| crystal | symmetry | case | theory | result |
|---|---|---|---|---|
| In3CuLu | I4mm | - | GGA-PBEsol | resistivity times mean free path, ρλ (in the basal plane) 19.25 10⁻¹⁶ Ω m²; resistivity times mean free path, ρλ (along c) 40.83 10⁻¹⁶ Ω m²; Poisson's ratio (Hill average) 0.305; longitudinal speed of sound in a polycrystal 3.585 km/s; transverse speed of sound in a polycrystal 1.898 km/s; elastic Debye temperature 226.3 K |
| MgZrSi | P-6m2 | using the ZrZnSi cell parameters | GGA-PBEsol | resistivity times mean free path, ρλ (in the basal plane) 42.96 10⁻¹⁶ Ω m²; resistivity times mean free path, ρλ (along c) 41.70 10⁻¹⁶ Ω m² |
| Mo3Nb2Zr | P4/mmm | - | GGA-PBEsol | resistivity times mean free path, ρλ (in the basal plane) 5.646 10⁻¹⁶ Ω m²; resistivity times mean free path, ρλ (along c) 7.653 10⁻¹⁶ Ω m²; Poisson's ratio (Hill average) 0.375; longitudinal speed of sound in a polycrystal 5.430 km/s; transverse speed of sound in a polycrystal 2.426 km/s; elastic Debye temperature 318.1 K |
| CuNiZrSi2 | I-4m2 | - | GGA-PBEsol | resistivity times mean free path, ρλ (in the basal plane) 17.09 10⁻¹⁶ Ω m²; resistivity times mean free path, ρλ (along c) 17.10 10⁻¹⁶ Ω m²; Poisson's ratio (Hill average) 0.276; longitudinal speed of sound in a polycrystal 6.737 km/s; transverse speed of sound in a polycrystal 3.750 km/s; elastic Debye temperature 519.8 K |
| rock-salt TiN | Fm-3m | -2.4% biaxial strain in the (111) plane | DFT-LDA | resistivity times mean free path, ρλ (in the basal plane) 5.677 10⁻¹⁶ Ω m²; resistivity times mean free path, ρλ (along c) 6.060 10⁻¹⁶ Ω m²; energy relative to the unstrained cell 21.70 meV/atom; mean in-plane stress, positive in tension -16.06 GPa |
| Li | Im-3m | -2.4% strain applied along the [001] axis | OFR2 | resistivity times mean free path, ρλ (in the basal plane) 9.206 10⁻¹⁶ Ω m²; resistivity times mean free path, ρλ (along c) 9.190 10⁻¹⁶ Ω m²; energy relative to the unstrained cell 1.567 meV/atom; uniaxial stress, positive in tension -0.807 GPa |
| CuCdBaAs2 | I-4m2 | - | GGA-PBEsol | resistivity times mean free path, ρλ (in the basal plane) 22.89 10⁻¹⁶ Ω m²; resistivity times mean free path, ρλ (along c) 16.71 10⁻¹⁶ Ω m²; Poisson's ratio (Hill average) 0.324; longitudinal speed of sound in a polycrystal 3.617 km/s; transverse speed of sound in a polycrystal 1.847 km/s; elastic Debye temperature 218.4 K |
| Ga2NiY | R-3m | using the YNiSi2 cell parameters | r²SCAN+rVV10 | resistivity times mean free path, ρλ (in the basal plane) 10.18 10⁻¹⁶ Ω m²; resistivity times mean free path, ρλ (along c) 29.43 10⁻¹⁶ Ω m² |
| NiTa | P4/mmm | - | r²SCAN | resistivity times mean free path, ρλ (in the basal plane) 5.429 10⁻¹⁶ Ω m²; resistivity times mean free path, ρλ (along c) 6.423 10⁻¹⁶ Ω m² |
| CuAgPtHf | I-4m2 | using the HfPtPdCu cell parameters | r²SCAN | resistivity times mean free path, ρλ (in the basal plane) 16.26 10⁻¹⁶ Ω m²; resistivity times mean free path, ρλ (along c) 35.52 10⁻¹⁶ Ω m² |
| In2AuAg | P-3m1 | using the PdAuIn2 cell parameters | r²SCAN | resistivity times mean free path, ρλ (in the basal plane) 8.508 10⁻¹⁶ Ω m² |
| Ni3W | I4/mmm | - | r²SCAN | resistivity times mean free path, ρλ (in the basal plane) 7.580 10⁻¹⁶ Ω m²; resistivity times mean free path, ρλ (along c) 25.49 10⁻¹⁶ Ω m² |